{"compound": "1L WS₂ covered by amorphous HfO₂", "system": "O dangling bond (backed by three Hf) (charge -1; 1.6 Å into the amorphous HfO2 from the interface; nearest its centre are O at 0.0 Å, Hf at 2.1 Å and Hf at 2.2 Å) in a stack", "method": "PBEsol on HSE06+D3(BJ) geometries", "remark": "atoms' shifts narrowly missed their lab check; one small model of the interface", "initial-state contribution to the defect-induced S 2p binding-energy shift of an atom 3.8 Å from the defect's center [eV]": -0.16, "initial-state contribution to the defect-induced O 1s binding-energy shift of an atom 3.9 Å from the defect's center [eV]": -0.22}
{"compound": "the reaction O3* → O2* + O* on Ru(0001) precovered with 2.9 C2H5 per nm²", "system": "1.02 nm² cell", "method": "harmonic transition-state theory on rev-vdW-DF2", "remark": "this method missed its lab check on clean surfaces' barriers; an adsorbed state may be short-lived; it may split as it lands; the layer rearranges into a higher form than its reference, and a lower one may exist; the search may have missed a lower arrangement of the layer; no saddle, as the path falls straight to the products; may be too fast, as any rise to the separated fragments isn't counted; a reactant or product has no intact minimum", "log10(k_rev/s⁻¹) at 300 °C, per site at unit coverages": -17.1}
{"compound": "amorphous SrTiO3", "system": "reaction Ti-O + H2 → Ti-H + H-O of one molecule with one Ti-O bond, at one 1.79 Å bond picked for a low transition state, with the attacked Ti bonded to 5 O, and the leaving O to 1 Ti and 3 Sr at angles of 108°, 119° and 131° to the bond, at the transition state", "method": "r²SCAN+rVV10", "remark": "a learned potential made the glass; other bonds change too; reducing the cations instead may be far more favourable; the attacked bond doesn't fully break", "Bader charge on the attacked Ti atom [e]": 2.20, "atoms-in-molecules (AIM) net charge of the leaving oxygen [e]": -1.29, "QTAIM charge of the molecule's attacking H atom [e]": -0.42, "AIM charge on the hydrogen atom being transferred [e]": 0.34}
{"compound": "pristine Co(0001)", "system": "C atom (bonded to H, 2 C and Mg; one of 3 alike) of intact adsorbed MgCp2, coverage 1.19 × 10¹⁴ cm⁻²", "method": "PBEsol ΔSCF on r²SCAN+rVV10 geometries", "remark": "not checked against measurements; partly dissociated, with a bond stretched by over 18%; at best metastable, as a reacted form is lower", "core-level C 1s binding-energy shift (relative to C bonded to H, 2 C and Mg in gaseous MgCp2, after adding the adsorbate-free surface's work function) [eV]": -0.60}
{"compound": "nitrided SiO₂ film on the polar 4H-SiC surfaces", "system": "Si atom (bonded to 3 O at 1.65 to 1.69 Å and 1 Si at 2.56 Å; 1.4 Å from the defect's centre; 5.6 Å into the amorphous SiO2 from the interface at the Si face (0001) of 4H-SiC) at an O vacancy (charge 0; 5.4 Å into the amorphous SiO2 from the interface at the C face (000-1) of 4H-SiC) in a stack", "method": "r²SCAN ΔSCF on HSE06 geometries", "remark": "atoms' shifts narrowly missed their lab check; one small model of the interface; the frozen core made Si's shifts 12% too large in test molecules", "Si 2p BE shift vs. the same atom without the defect [eV]": -0.56}
{"compound": "the product complex of the gas-phase ligand exchange BCl2CH3 + Al(CH3)3 → BCl(CH3)2 + Al(CH3)2Cl", "system": "singlet", "method": "ωB97X-D3(BJ)", "B-Cl internuclear distance for the bond broken in going from reactants to products [Å]": 2.03, "Mayer bond order (MBO) of the B–Cl bond cleaved during the reaction": 0.69, "Al-C internuclear distance for the bond broken in going from reactants to products [Å]": 3.86, "Mayer bond order (MBO) of the Al–C bond cleaved during the reaction": 0.00, "separation of the boron and carbon atoms between which the reaction forms a bond [Å]": 1.58, "MBO of the B–C bond that forms in the reaction": 1.27}
{"compound": "ferroelectric orthorhombic hafnium oxide", "system": "Al–Y complex (Al_Hf–Y_Hf), charge -1, spin 1/2, about C1 symmetry, nucleus: Hf with 7 O at 2.06 to 2.30 Å, 3.58 Å from the atom with the most spin", "method": "r²SCAN on HSE06 geometries", "remark": "this charge is never the stable one; the electron may be partly the host's own", "N↑ − N↓ in the atom's Voronoi cell [electrons]": -0.001}
{"compound": "a-InGaO (In:Ga = 1:1)", "system": "O atom (bonded to 1 In and 2 Ga; 3.51 Å from the defect) at interstitial H (charge +1; as a hydroxyl; nearest metals In at 2.5 Å, Ga at 2.5 Å, Ga at 2.7 Å, Ga at 3.1 Å and Ga at 3.1 Å)", "method": "HSE06 on r²SCAN geometries", "remark": "such values missed their lab check; a learned potential made the glass; includes a lasting rearrangement of the glass; the sign means little, as η is near 1", "C_Q(¹⁷O) [MHz]": 3.89}
{"compound": "rhodium silicide (RhSi)", "space_group": "Pnma", "system": "vacancy-assisted Sb migration, Si sublattice, paired with V_Si, lattice parameters b < a < c, rich limits at the elemental references or the onset of spontaneous vacancy formation, other compounds not considered", "method": "RPBE on r²SCAN geometries", "remark": "the same calculation in r2SCAN missed its lab check; diffusion in real samples may be far faster", "Rh-rich activation energy for diffusion via equilibrium vacancies [eV]": 2.25, "Si-rich activation energy for diffusion via equilibrium vacancies [eV]": 3.83}
{"compound": "bixbyite indium oxide", "system": "Ga–vacancy complex (Ga_In–V_In), In sites with 6 O ligands, mean bond length 2.19 Å, and 6 O ligands, mean bond length 2.19 Å, net spin moment 0 μB when the charge is -1 and 1 μB when it is -2, metastable geometry at charge -1", "method": "HISS", "remark": "a lower electronic state was found; one charge is never the lowest (negative U); one vibration describes it poorly; from an extrapolated curve; such values missed their lab check", "electron–phonon coupling strength (Huang–Rhys factor) in charge state -2, from the geometry of charge state -1": 140}
{"compound": "GaN (P63mc) with Sc on 6.25% of the Ga sites (2.7×10²¹ cm⁻³)", "system": "periodic array of neutral dopants, at the undoped r2SCAN lattice, no spin-orbit coupling", "method": "r2SCAN", "remark": "the same calculation in HSE06 missed its lab check", "calculated bandgap shift upon doping, measured between the host-like band edges [eV]": 0.205}
{"compound": "bare GaAs(110)", "system": "Ti atom (bonded to 4 Cl, and to As of the surface) of intact adsorbed TiCl4, coverage 0.74 per nm²", "method": "r²SCAN+rVV10", "shortest Ti–Cl bond length [Å]": 2.21, "maximum Ti–Cl bond length [Å]": 2.49, "Ti(adsorbate)-As(surface) bond distance [Å]": 2.40, "Δz above the uppermost heavy atom of the adsorbate-free surface [Å]": 1.9}
{"compound": "a-InGaO (In:Ga = 1:5)", "system": "O atom (bonded to 1 In and 2 Ga; 3.07 Å from the defect) at interstitial H (charge +1; as a hydroxyl; nearest metals Ga at 2.4 Å, Ga at 2.5 Å, Ga at 2.6 Å, Ga at 3.0 Å and Ga at 3.4 Å)", "method": "r2SCAN", "remark": "not checked against measurements; a learned potential made the glass; without the cell's charged background, about 0.2 eV higher per unit of positive charge; with the core hole its sign may differ", "initial-state ΔBE(O 1s) vs. the O mean in the defect-free film [eV]": -0.37, "defect-induced initial-state shift in the O 1s binding energy of the same atom [eV]": 0.03}
{"compound": "amorphous In-Ga-Zn oxide (In:Ga:Zn = 4:1:1)", "system": "In atom (bonded to 6 O at 2.07 to 2.48 Å), defect-free, quenched sample 5", "method": "r²SCAN with semicore states", "remark": "such values missed their lab check, which had only other elements; a learned potential made the glass", "¹¹⁵In quadrupolar coupling constant C_Q [MHz]": -168}
{"compound": "B on Si's site near the interface of pseudomorphic Si0.75Ge0.25 on Si(001)", "system": "0.7 Å into the Si from interface 1", "method": "HSE06", "remark": "one site in one model; shallow levels aren't counted", "stable charge state for E_F from E_V to E_C in Si₀.₇₅Ge₀.₂₅ [e]": -1}
{"compound": "added Ru atom in a-CaMgSi₂O₆", "system": "net charge 0, mean of the cells", "method": "r2SCAN", "remark": "a learned potential made the glass", "atoms-in-molecules charge of Ru at the migration TS [e]": -0.02, "M_tot (migration transition state) [μB]": 1, "nearest-neighbor distance of Ru at the transition state of migration [Å]": 2.06, "network deformation energy of the glass in the activated state of the diffusion hop [eV]": 2.18}
{"compound": "excess sulfur atom in a-TiSi", "system": "in one cell, at the highest saddle of the easiest endless path, with nearby atoms Ti 2.16, Si 2.33, Ti 2.42, Si 2.43, Ti 2.45 Å away, without zero-point energy", "method": "r2SCAN", "remark": "not checked against measurements; a site's energy may be too low, if the glass itself settled; a most stable site has a host atom moved to another place, and a lower one may have been missed; for H in metallic glasses such barriers are mostly above the measured ones; a learned potential made the glass", "diffusion energy barrier [eV]": 2.76}
{"compound": "silicon (100) surface (2×1) whose dimers each carry one hydrogen atom and one NH₂ group, with all the groups on the same side of the row", "system": "surface Si atom (bonded to H and 2 Si, and to O of the adsorbate; 1.6 Å below the adsorbate-free surface's top heavy atom) beside reacted N2O (split into N2 (with no bond to the surface) and O (on Si)), coverage 0.85 × 10¹⁴ cm⁻²", "method": "r²SCAN ΔSCF on r²SCAN+rVV10 geometries", "remark": "other products may be lower", "BE(Si 2p3/2) relative to E_vac of the surface prior to adsorption (single-line experimental calibration) [eV]": 104.54, "Si 2p3/2 relative binding energy (substrate line set to zero) [eV]": 1.29, "Si 2p3/2 CLS in the initial-state approximation, relative to the substrate peak [eV]": 0.64, "ΔBE_final(Si 2p3/2) vs. substrate peak [eV]": 0.65}
{"compound": "surface reaction Al(CH₃CH(CH₂)CH₃)2(Me-amd)(ads) → Al(CH₃CH(CH₂)CH₃)2(ads) + Me-amd(ads) on RuAl(110) with Al/Ru termination", "system": "Me-amd: N,N'-dimethylacetamidinate", "method": "harmonic transition-state theory on r²SCAN+rVV10//rev-vdW-DF2", "remark": "the same calculation in rev-vdW-DF2 missed its lab check on barriers; the slab's lower magnetic state isn't used", "log10 of the forward rate constant in s⁻¹ at 200 °C": 7.2, "log10 of the forward rate constant in s⁻¹ at 300 °C": 8.4, "log10 of the forward rate constant in s⁻¹ at 400 °C": 9.3, "log10(k_rev/s⁻¹) at 300 °C, per site at unit coverages": 7.7, "log10 of the reactive sticking probability at 300 °C": 0.0}
{"compound": "barium zirconate (BaZrO₃)", "space_group": "Pm-3m", "system": "cubic perovskite phase, loaded in tension along [100] under uniaxial-stress conditions", "method": "r2SCAN", "remark": "past the first instability in r2SCAN", "Zr-O bond length (most elongated bond of this type) under a tensile strain of 20% [Å]": 2.523, "Zr-O bond length (most elongated bond of this type) under a tensile strain of 22.5% [Å]": 2.576, "Zr-O bond length (most elongated bond of this type) under a tensile strain of 25% [Å]": 2.628, "Zr-O bond length (most elongated bond of this type) under a tensile strain of 27.5% [Å]": 2.681}
{"compound": "Zr", "space_group": "P63/mmc", "system": "Hf on Zr's site", "method": "optB86b-vdW on r²SCAN geometries", "remark": "not checked against measurements", "solution energy of Hf relative to bulk Hf [eV]": 0.00}
{"compound": "otherwise clean GaSb(110)", "system": "reaction CH3* + H* → CH4(g) (recombinative desorption) at two bonded surface atoms (Ga-CH3 and Sb-H), 1.58 nm² cell", "method": "rev-vdW-DF2//r²SCAN+rVV10", "remark": "not checked against measurements", "energy of reaction to the separated products [eV]": -0.48, "ΔE_rxn (adsorbed products, before desorption) [eV]": -0.62, "desorption energy of the volatile product [eV]": 0.14}
{"compound": "C", "space_group": "Fd-3m", "system": "Cr on C's site, charge -1, spin 1/2, about D2d symmetry, nucleus: C with 4 C at 1.53 to 1.55 Å, 3.91 Å from the atom with the most spin, mean of 4 alike", "method": "HSE06", "A_iso(¹³C) [MHz]": 1.02, "axial component b of the carbon-13 hyperfine tensor (A∥ = a + 2b) [MHz]": 0.41, "N↑ − N↓ in the atom's Voronoi cell [electrons]": 0.001}
{"compound": "gaseous YCl2(NEt2)⁺", "system": "doublet, cation of: dichloro(diethylamido)yttrium", "method": "ωB97X-D3(BJ)", "distance from the yttrium centre to a ligand chlorine atom [Å]": 2.397, "distance between the yttrium and nitrogen atoms [Å]": 2.328, "angle Cl-Y-Cl [°]": 128, "minimum Cl-Y-N angle [°]": 107, "widest Cl–Y–N angle [°]": 110}